Simulation summary

According to r2SCAN + T-matrix and Boltzmann transport, a Na atom occupying a B lattice site (Na_{B}) in c-boron nitride (defect density 1e20 cm-3, +1 charge state, 3 unpaired spins, electron-phonon scattering not included) (remark: this method missed its lab check on dopants that give free carriers; leaves out scattering by the defect's spin or reorientation) has a κL (300 K, defect mass perturbation only) of 599 W/mK. At the HSE06 (partly with r2SCAN force constants) + T-matrix and Boltzmann transport level, In on C's site in 4H-SiC (P63mc) (4H polytype, hexagonal (h) C site, charge -1, no free-carrier scattering, 1e20 defects/cm³) (remark: the same calculation in r2SCAN missed its lab check on dopants that give free carriers; the defect's scattering is probably a little low; from a small supercell, whose images affect the defect strongly) shows a 300 K lattice thermal conductivity k⊥c of 148 W/mK and a lattice contribution to the thermal conductivity in the c direction at 300 K of 135 W/mK. At the PBEsol (partly with r2SCAN force constants) + T-matrix and Boltzmann transport level, a Mg atom occupying a Si lattice site (Mg_{Si}) in beta-trisilicon tetranitride (P63/m) (-2 charge state, 1 × 10²⁰ defects per cm³, excluding scattering by free carriers, isotropic average) (remark: the same calculation in r2SCAN missed its lab check on dopants that give free carriers; the defect's scattering is probably a little low; this method makes the pure crystal's conductivity far too high) shows a κL (300 K, defect IFC perturbation only) of 82.9 W/mK. At the r2SCAN + T-matrix and Boltzmann transport level, a Be atom occupying a Mg lattice site (Be_{Mg}) in rock-salt magnesium monoxide (charge-neutral defect, Be displaced from the lattice site after relaxation) (remark: this method missed its lab check) shows a κL at 300 K with 1 × 10¹⁷ defects/cm³ of 53.8 W/mK, a lattice thermal conductivity at 300 K for a defect concentration of 1 × 10¹⁸ cm⁻³ of 53.6 W/mK, a kL (300 K, defect conc. 1e19 cm⁻³) of 52.3 W/mK, a lattice thermal conductivity at 300 K for a defect concentration of 1 × 10²⁰ cm⁻³ of 43.7 W/mK and a lattice thermal conductivity at 300 K for a defect concentration of 1 × 10²¹ cm⁻³ of 25.0 W/mK. According to r2SCAN + T-matrix and Boltzmann transport, Ta on Ge's site in diamond-cubic Ge (Fd-3m) (charge -1, 2 unpaired electrons, no free-carrier scattering, 1e20 defects/cm³) (remark: this method missed its lab check on dopants that give free carriers; leaves out scattering by the defect's spin or reorientation) has a κL (300 K, defect mass perturbation only) of 41.6 W/mK and a κL (300 K, defect IFC perturbation only) of 38.8 W/mK. According to HSE06 (partly with r2SCAN force constants) + T-matrix and Boltzmann transport, interstitial H (H_{i}) in zinc-blende gallium monophosphide (F-43m) (charge state +1, free-carrier scattering neglected, defect concentration 1 × 10²⁰ cm⁻³) (remark: the same calculation in r2SCAN missed its lab check on dopants that give free carriers; the defect's scattering is probably a little low; rough, as an atom is too loosely held to be harmonic) has a phonon thermal conductivity at 300 K including only the defect's force-constant perturbation and not its mass of 36.4 W/mK. According to HSE06 (partly with r2SCAN force constants) + T-matrix and Boltzmann transport, a Nb atom occupying an In lattice site (Nb_{In}) in cubic indium monophosphide (F-43m) (charge-neutral, N↑ − N↓ = 2) (remark: the same calculation in r2SCAN missed its lab check; leaves out scattering by the defect's spin or reorientation; from a small supercell, whose images affect the defect strongly) has a κL at 300 K with 1 × 10¹⁷ defects/cm³ of 71.7 W/mK, a lattice thermal conductivity at 300 K for a defect concentration of 1 × 10¹⁸ cm⁻³ of 71.1 W/mK, a kL (300 K, defect conc. 1e19 cm⁻³) of 66.3 W/mK, a lattice thermal conductivity at 300 K for a defect concentration of 1 × 10²⁰ cm⁻³ of 44.5 W/mK and a lattice thermal conductivity at 300 K for a defect concentration of 1 × 10²¹ cm⁻³ of 19.6 W/mK. According to PBEsol (partly with r2SCAN force constants) + T-matrix and Boltzmann transport, Sb on C's site in C (Fd-3m) (charge +1, no free-carrier scattering, 1e20 defects/cm³) (remark: the same calculation in r2SCAN missed its lab check on dopants that give free carriers; from a small supercell, whose images affect the defect strongly) has a κL (300 K, defect mass perturbation only) of 526 W/mK and a κL (300 K, defect IFC perturbation only) of 925 W/mK. According to PBEsol (partly with r2SCAN force constants) + T-matrix and Boltzmann transport, a C atom occupying a Zr lattice site (C_{Zr}) in m-zirconium(IV) oxide (neutral, off-site C, vacancy–interstitial-like, directionally averaged) (remark: the same calculation in r2SCAN missed its lab check; the host's anharmonic force constants fit less well than usual) has a κL at 300 K with 1 × 10¹⁷ defects/cm³ of 10.7 W/mK, a lattice thermal conductivity at 300 K for a defect concentration of 1 × 10¹⁸ cm⁻³ of 10.7 W/mK, a kL (300 K, defect conc. 1e19 cm⁻³) of 10.3 W/mK, a lattice thermal conductivity at 300 K for a defect concentration of 1 × 10²⁰ cm⁻³ of 8.10 W/mK and a lattice thermal conductivity at 300 K for a defect concentration of 1 × 10²¹ cm⁻³ of 4.03 W/mK. According to r2SCAN + T-matrix and Boltzmann transport, a P atom occupying a Ga lattice site (P_{Ga}) in ZnInGaO4 (IGZO) (R3m) (ordered cell, q = +2, no phonon-electron scattering, n_def = 1e20 cm⁻³, isotropic average) (remark: this method missed its lab check on dopants that give free carriers; the defect's scattering is probably a little low; the real, disordered material conducts heat much less well) has a kL (T = 300 K, boundary scattering length 20 nm) of 4.98 W/mK, a kL (T = 300 K, boundary scattering length 100 nm) of 8.69 W/mK and a kL (T = 300 K, boundary scattering length 1000 nm) of 14.7 W/mK. At the PBEsol (partly with r2SCAN force constants) + T-matrix and Boltzmann transport level, Au on Al's site in wurtzite AlN (P63mc) (charge +1, 3 unpaired electrons, no free-carrier scattering, averaged over directions) (remark: the same calculation in r2SCAN missed its lab check on dopants that give free carriers; the defect's scattering is probably a little low; leaves out scattering by the defect's spin or reorientation; from a small supercell, whose images affect the defect strongly) shows a κL at 300 K with 1 × 10¹⁷ defects/cm³ of 309 W/mK, a lattice thermal conductivity at 300 K for a defect concentration of 1 × 10¹⁸ cm⁻³ of 293 W/mK, a kL (300 K, defect conc. 1e19 cm⁻³) of 236 W/mK, a lattice thermal conductivity at 300 K for a defect concentration of 1 × 10²⁰ cm⁻³ of 107 W/mK and a lattice thermal conductivity at 300 K for a defect concentration of 1 × 10²¹ cm⁻³ of 24.2 W/mK. At the PBEsol (partly with r2SCAN force constants) + T-matrix and Boltzmann transport level, an As atom occupying a Ga lattice site (As_{Ga}) in wurtzite gallium mononitride (P63mc) (charge state +2, free-carrier scattering neglected, directionally averaged) (remark: the same calculation in r2SCAN missed its lab check on dopants that give free carriers; the defect's scattering is probably a little low) shows a κL at 300 K with 1 × 10¹⁷ defects/cm³ of 224 W/mK, a lattice thermal conductivity at 300 K for a defect concentration of 1 × 10¹⁸ cm⁻³ of 223 W/mK, a kL (300 K, defect conc. 1e19 cm⁻³) of 214 W/mK, a lattice thermal conductivity at 300 K for a defect concentration of 1 × 10²⁰ cm⁻³ of 168 W/mK and a lattice thermal conductivity at 300 K for a defect concentration of 1 × 10²¹ cm⁻³ of 96.2 W/mK. At the r2SCAN + T-matrix and Boltzmann transport level, S on Si's site in diamond cubic Si (Fd-3m) (charge +2, no free-carrier scattering, 1e20 defects/cm³) (remark: this method missed its lab check on dopants that give free carriers) shows a κL (300 K, defect mass perturbation only) of 163 W/mK and a κL (300 K, defect IFC perturbation only) of 125 W/mK. At the PBEsol (partly with r2SCAN force constants) + T-matrix and Boltzmann transport level, a vanadium atom occupying an In lattice site in bixbyite diindium trioxide (Ia-3) (In(C2) site, q = +2, without phonon-carrier scattering) (remark: the same calculation in r2SCAN missed its lab check on dopants that give free carriers; the defect's scattering is probably a little low) shows a κL at 300 K with 1 × 10¹⁷ defects/cm³ of 12.8 W/mK, a lattice thermal conductivity at 300 K for a defect concentration of 1 × 10¹⁸ cm⁻³ of 12.8 W/mK, a kL (300 K, defect conc. 1e19 cm⁻³) of 12.5 W/mK, a lattice thermal conductivity at 300 K for a defect concentration of 1 × 10²⁰ cm⁻³ of 10.7 W/mK and a lattice thermal conductivity at 300 K for a defect concentration of 1 × 10²¹ cm⁻³ of 6.46 W/mK. According to r2SCAN + T-matrix and Boltzmann transport, F on O's site in alpha-Al2O3 (R-3c) (charge -1, F relaxed off the site, like an interstitial beside a vacancy, no free-carrier scattering, 1e20 defects/cm³) (remark: this method missed its lab check on dopants that give free carriers; the defect's scattering is probably a little low) has a 300 K lattice thermal conductivity k⊥c of 26.0 W/mK and a lattice contribution to the thermal conductivity in the c direction at 300 K of 27.0 W/mK. At the PBEsol (partly with r2SCAN force constants) + T-matrix and Boltzmann transport level, interstitial Al (Al_{i}) in zinc-blende gallium monoarsenide (+1 charge state, excluding phonon scattering by free carriers) (remark: the same calculation in r2SCAN missed its lab check on dopants that give free carriers; the defect's scattering is probably a little low) shows a κL at 300 K with 1 × 10¹⁷ defects/cm³ of 35.9 W/mK, a lattice thermal conductivity at 300 K for a defect concentration of 1 × 10¹⁸ cm⁻³ of 35.5 W/mK, a kL (300 K, defect conc. 1e19 cm⁻³) of 32.1 W/mK, a lattice thermal conductivity at 300 K for a defect concentration of 1 × 10²⁰ cm⁻³ of 21.0 W/mK and a lattice thermal conductivity at 300 K for a defect concentration of 1 × 10²¹ cm⁻³ of 9.52 W/mK. At the PBEsol (partly with r2SCAN force constants) + T-matrix and Boltzmann transport level, a P atom occupying an As lattice site (P_{As}) in cubic boron monoarsenide (F-43m) (charge state 0, 1×10²⁰ defects per cm³) (remark: the same calculation in r2SCAN missed its lab check) shows a kL (T = 300 K, boundary scattering length 20 nm) of 20.1 W/mK, a kL (T = 300 K, boundary scattering length 100 nm) of 61.8 W/mK and a kL (T = 300 K, boundary scattering length 1000 nm) of 154 W/mK. According to r2SCAN + T-matrix and Boltzmann transport, Ga on Ge's site in zinc-blende GeSi (F-43m) (ordered model, charge -1, no free-carrier scattering, 1e20 defects/cm³) (remark: this method missed its lab check on dopants that give free carriers; the real, disordered material conducts heat much less well) has a kL (T = 300 K, boundary scattering length 20 nm) of 10.0 W/mK, a kL (T = 300 K, boundary scattering length 100 nm) of 26.9 W/mK and a kL (T = 300 K, boundary scattering length 1000 nm) of 64.5 W/mK. According to HSE06 (partly with r2SCAN force constants) + T-matrix and Boltzmann transport, Ta on Ga's site in beta-Ga2O3 (C2/m) (octahedral Ga site, charge +2, no free-carrier scattering, 1e20 defects/cm³, averaged over directions) (remark: the same calculation in r2SCAN missed its lab check on dopants that give free carriers; the defect's scattering is probably a little low) has a κL (300 K, defect IFC perturbation only) of 13.8 W/mK. According to PBEsol (partly with r2SCAN force constants) + T-matrix and Boltzmann transport, In on Be's site in wurtzite BeO (P63mc) (charge -1, no free-carrier scattering, 1e20 defects/cm³) (remark: the same calculation in r2SCAN missed its lab check on dopants that give free carriers; the defect's scattering is probably a little low; from a small supercell, whose images affect the defect strongly) has a 300 K lattice thermal conductivity k⊥c of 105 W/mK and a lattice contribution to the thermal conductivity in the c direction at 300 K of 117 W/mK. At the HSE06 (partly with r2SCAN force constants) + T-matrix and Boltzmann transport level, a Sn atom occupying a Ga lattice site (Sn_{Ga}) in cubic gallium(III) antimonide (charge state +1, free-carrier scattering neglected, defect concentration 1 × 10²⁰ cm⁻³) (remark: the same calculation in r2SCAN missed its lab check on dopants that give free carriers) shows a κL (300 K, defect mass perturbation only) of 34.7 W/mK. According to HSE06 (partly with r2SCAN force constants) + T-matrix and Boltzmann transport, P on Zn's site in wurtzite ZnO (P63mc) (charge +3, no free-carrier scattering, 1e20 defects/cm³, averaged over directions) (remark: the same calculation in r2SCAN missed its lab check on dopants that give free carriers) has a κL (300 K, defect mass perturbation only) of 50.7 W/mK. At the PBEsol (partly with r2SCAN force constants) + T-matrix and Boltzmann transport level, an As atom occupying an Al lattice site (As_{Al}) in cubic aluminum monophosphide (charge state +2, free-carrier scattering neglected, defect concentration 1 × 10²⁰ cm⁻³) (remark: the same calculation in r2SCAN missed its lab check on dopants that give free carriers; the defect's scattering is probably a little low) shows a κL (300 K, defect IFC perturbation only) of 66.7 W/mK. At the PBEsol (partly with r2SCAN force constants) + T-matrix and Boltzmann transport level, a Zn atom occupying an In lattice site (Zn_{In}) in w-indium mononitride (-1 charge state, 1 × 10²⁰ defects per cm³, excluding scattering by free carriers, isotropic average) (remark: the same calculation in r2SCAN missed its lab check on dopants that give free carriers; the host's gap nearly or wholly closes in this functional) shows a κL (300 K, defect mass perturbation only) of 82.1 W/mK. At the r2SCAN + T-matrix and Boltzmann transport level, a Zn atom occupying an Al lattice site (Zn_{Al}) in zinc-blende aluminium arsenide (-1 charge state, excluding phonon scattering by free carriers) (remark: this method missed its lab check on dopants that give free carriers; the defect's scattering is probably a little low) shows a κL at 300 K with 1 × 10¹⁷ defects/cm³ of 100 W/mK, a lattice thermal conductivity at 300 K for a defect concentration of 1 × 10¹⁸ cm⁻³ of 98.5 W/mK, a kL (300 K, defect conc. 1e19 cm⁻³) of 85.4 W/mK, a lattice thermal conductivity at 300 K for a defect concentration of 1 × 10²⁰ cm⁻³ of 49.0 W/mK and a lattice thermal conductivity at 300 K for a defect concentration of 1 × 10²¹ cm⁻³ of 20.9 W/mK.